First-principles data

We ran GGA-PBEsol on RbAgH2Cl4 [I222, orthorhombic] and found that its lowest optical phonon frequency at Γ (imaginary shown as negative) is 22.60 cm^-1, its mean electronic dielectric constant ε∞ is 2.933 and its static refractive index n(0) averaged over directions is 1.713.
When FrCs3Br4Cl4 [Amm2, orthorhombic] is calculated with r²SCAN, the mean electronic dielectric constant ε∞ is 3.045 and the static refractive index n(0) averaged over directions is 1.745.
We ran r2SCAN+D3(BJ) on Zr2PdGa [P4/mmm, tetragonal] (remark: doubtful) and found that its Fermi-surface average of vF is 3.494 10⁵ m/s.
We ran GGA-PBEsol on CoIn2 [I4/mcm, tetragonal] and found that its incompressibility is 54 GPa.
We ran HSE on SrPdCuGe2 [I-4m2, tetragonal] and found that its cell volume per atom is 19.4 A^3/atom.
When Pt2SeS [Fmmm, orthorhombic] is calculated with r²SCAN, the calculated density is 10.33 g/cm³, the average distance from each atom to its closest neighbor is 2.365 angstrom, the a is 7.160 angstrom, the cell parameter along the b axis is 7.163 angstrom, the lattice constant c is 12.56 angstrom and the mean S–neighbor distance (4 nearest neighbors) is 2.355 angstrom.
We ran r2SCAN+rVV10 on TeSe2 [C2] (remark: doubtful: it relaxed to a cell whose proportions differ from the given one's by over 8%) and found that its cell volume per atom is 28.8 A^3/atom.
We ran vdW-DF2 on Rh3Ga [Pm-3m, cubic] and found that its cell volume per atom is 15.7 A^3/atom.